Calculated properties

ordered GaSe0.5S0.5, 2D slab, +1% biaxial strain in its plane by r2SCAN -> theoretical minimum direct band gap 2.683 eV
Cu2AuCl3 in P-3m1, no. 164 by PBEsol (remark: without LO-TO splitting) -> ω_max(Γ) 225 cm⁻¹
ordered BaZr0.5Ti0.5O3 in Fm-3m, no. 225, +0.8% biaxial strain in the (110) plane by rigid-ion Morse (force field) -> elastic strain energy 1.761 meV per atom, mean in-plane stress (negative in compression) 2.543 GPa
Ta2O5 in Pbam, no. 55 by r2SCAN (remark: doubtful: it includes the strain energy of another functional's geometry) -> formation energy per atom -3.00 eV per atom; vs lab value: Ta2O5 (phase not stated): formation enthalpy = -2050 kJ/mol (298 K)
BiTeCl in P63mc, +1.6% biaxial strain in the (0001) plane, other dimensions held by PBE+D3(BJ) (remark: doubtful) -> low-frequency dielectric constant 25.1
Pb2ZrNbO6 in P4mm, no. 99, +2.4% biaxial strain in the (001) plane by PBEsol -> theoretical band gap 0.00 eV
ordered Cd0.5Zn0.5S in P-4m2, no. 115, on the lattice of CdZnSe2 by HSE06 -> theoretical minimum direct band gap 2.317 eV
ordered In1.5Al0.5O3 in R3, no. 146, -0.8% uniaxial strain along [0001] by HSE06@PBE -> theoretical band gap 3.13 eV
YAgGe in P-62m by PET-OMat-S (machine-learned potential) -> cell volume per atom 20.9 A^3/atom
ordered MnPS1.5Se1.5 in R3, no. 146 by PBE -> theoretical minimum direct band gap 1.026 eV
Cu5Co3 in P-6m2, no. 187, at 8 GPa by PBE -> a-axis length 3.976 Å, lattice constant c 6.989 Å, ρ 8.582 g/cm^3, average distance from each atom to its closest neighbor 2.286 Å, d_min(Co–first shell) 2.241 Å, d_max from Co to its first coordination shell 2.586 Å
Ga5ScN6 in Cm, no. 8 by PBEsol -> ρ 5.588 g/cm^3, average distance from each atom to its closest neighbor 1.953 Å, a-axis length 11.85 Å, b-axis length 3.231 Å, lattice constant c 7.664 Å, interaxial angle β in the conventional cell 104.7 degrees
MoSeTe in P-6m2, -1% biaxial strain in the (0001) plane by LDA -> elastic strain energy 2.719 meV per atom, mean in-plane stress (negative in compression) -2.054 GPa
ordered MoS0.5Se1.5, 2D slab, +3% uniaxial strain along a shortest lattice vector by HSE06@PBE (remark: doubtful) -> ionisation energy 5.43 eV
Sr2BiH in P4/mmm, no. 123 by PBE -> ρ 5.013 g/cm^3, average distance from each atom to its closest neighbor 2.871 Å, a-axis length 5.332 Å, lattice constant c 4.488 Å, average Bi-site bond length (8 nearest neighbors) 3.485 Å
NbW2MoSe8 in Pmm2, no. 25, +1.5% biaxial strain in the (010) plane by PBE+D3(BJ) (remark: doubtful: the average over energy may be far from the value at the Fermi level itself, and can even change the other way) -> density of states N(E) averaged over approximately EF ± 0.4 eV 0.258 states/eV per atom
ordered Ga0.375Al0.625N in Cm, no. 8, -1.5% biaxial strain in the (001) plane by PBE -> conduction-band effective mass 0.28 m_e
WVSe2Te2 in P-6m2 by vdW-DF-C09 -> cell volume per atom 22.2 A^3/atom
Pd2Fe3 in R-3m by PBEsol -> density of states N(E) averaged over approximately EF ± 0.2 eV 1.050 states/eV per atom, spin polarization near EF -70.81 %, max. atomic spin moment ms 2.977 μ_B
Cu2InGaO4 in P-3m1 by SevenNet-l3i5 (machine-learned potential) -> elastic stiffness coefficient c44 26.78 GPa
As2Te3, sheet by PET-OMAD-S+D3(BJ) (machine-learned potential) -> formation energy per atom 0.20 eV per atom
Sc2Y3GaN6 in P4mm, no. 99 by SevenNet-0 (machine-learned potential) (remark: without LO-TO splitting) -> ω_max(Γ) 694 cm⁻¹
ordered W0.75Mo0.25Se2 in Pmm2, no. 25 by PBE+D3(BJ) -> a-axis length 3.280 Å, b-axis length 12.77 Å, lattice constant c 5.682 Å, ρ 8.923 g/cm^3, average distance from each atom to its closest neighbor 2.533 Å
InAuO in Cmme, no. 67 by PBEsol -> ρ 9.210 g/cm^3, average distance from each atom to its closest neighbor 2.119 Å, a-axis length 6.199 Å
Ba3Ti2SnO9 in Pmm2, no. 25, -0.8% uniaxial strain along [100] by PBE -> a-axis length 4.044 Å, b-axis length 12.18 Å, lattice constant c 4.213 Å, ρ 6.163 g/cm^3, average distance from each atom to its closest neighbor 2.131 Å, d_min(Sn–first shell) 2.022 Å
FeCr2CSn in P4/mmm by MACE-MPA-0 (machine-learned potential) -> Hill-averaged shear modulus GH 83.81 GPa, VRH-averaged elastic modulus E 209.7 GPa, elastic stiffness coefficient c11 265.7 GPa, elastic stiffness coefficient c12 32.02 GPa, elastic stiffness coefficient c13 91.33 GPa, elastic stiffness coefficient c33 329.7 GPa
guanajuatite (Bi2Se3) by HSE06@PBE -> theoretical minimum direct band gap 1.389 eV; vs lab value: Bi2Se3 (R-3m): band gap = 0.3 eV (298 K)
WHfO4 in Cmmm by PET-OMat-S (machine-learned potential) (remark: doubtful: it relaxed to a cell whose proportions differ from the given one's by over 8%) -> cell volume per atom 12.6 A^3/atom
2H-Si0.5Ge0.5 by r2SCAN -> Hill-averaged shear modulus GH 63.28 GPa, VRH-averaged elastic modulus E 152.5 GPa, energy relative to the P-6m2 phase 12.87 meV per atom, VRH Poisson's ratio 0.205, estimated Vickers hardness (empirical correlation) 9.555 GPa
NbTi3O8 in C2/m, no. 12, +2.4% biaxial strain in the (100) plane by GFN1-xTB (tight binding) (remark: doubtful: the average over energy may be far from the value at the Fermi level itself, and can even change the other way) -> density of states N(E) averaged over approximately EF ± 0.4 eV 0.413 states/eV per atom
TiVCN in P4/mmm, no. 123, +3% uniaxial strain along [001] by PBEsol -> density of states N(E) averaged over approximately EF ± 0.2 eV 0.548 states/eV per atom, mean Fermi velocity ⟨vF⟩ 4.740 10⁵ m/s, applied uniaxial stress (σ > 0 for tension) 16.96 GPa
Fe2GaP in P2_1, no. 4, +4.5% biaxial strain in the (001) plane by r²SCAN+rVV10 -> density of states N(E) averaged over approximately EF ± 0.2 eV 0.603 states/eV per atom, spin polarization near EF -31.69 %, max. atomic spin moment ms 1.625 μ_B